DFT results

Compound	Case	Functional	Remark	Result
α-quartz SiO2(0001) with 9.7 F per nm²	recoil ejection of F from the surface, F knocked outward at 0° to the surface normal, no atom higher, 1 F-Si bond to the substrate, 1.44 nm² supercell at 0 K	r2SCAN	not checked against measurements	unrelaxed removal energy of neutral F (all atoms fixed) 7.01 eV
pristine Si(100) in the p(2×2) buckled-dimer reconstruction after an uptake of 10.2 F atoms nm⁻²	recoil ejection of F from the surface, F knocked outward at 0° to the surface normal, no atom higher, 1 F-Si bond to the substrate, 1.18 nm² supercell at 0 K	HSE06 on r2SCAN geometries	the same calculation in r2SCAN missed its lab check on differences between elements' cohesive energies	unrelaxed removal energy of neutral F (all atoms fixed) 5.59 eV
β-Si3N4(0001) with NH2 and NH coverages of 6.0 and 6.0 nm⁻²	recoil ejection of Si(NH2) from the surface, surface-normal impulse toward the vacuum on all of Si(NH2), linked to the slab by 3 Si–N bonds, its Si located 2.27 Å below the uppermost atom, 1.50 nm² cell at 0 K	RPBE on r2SCAN geometries	not checked against measurements	unrelaxed removal energy of neutral Si(NH2) (all atoms fixed) 11.32 eV
W(110), with half a layer of O in threefold hollows (2×1)	recoil ejection of O from the surface, outward normal impulse on an outermost oxygen atom bound to the surface via 3 tungsten neighbors, 1.13 nm² simulation cell at 0 K	r2SCAN+rVV10 on r2SCAN geometries	the same calculation in r2SCAN missed its lab check on differences between elements' cohesive energies	unrelaxed removal energy of neutral O (all atoms fixed) 7.50 eV
Si0.5Ge0.5(100)-(2×1), with one H on each dimer atom, then modified (H replaced by F: 1.6 per nm²)	recoil ejection of SiF from the surface, kick along the outward normal to the group SiF as a whole, which has 3 Si-Ge bonds to the surface and whose Si lies 1.53 Å below the highest atom, 1.22 nm² cell at 0 K	HSE06 on r2SCAN geometries	not checked against measurements	unrelaxed removal energy of neutral SiF (all atoms fixed) 5.92 eV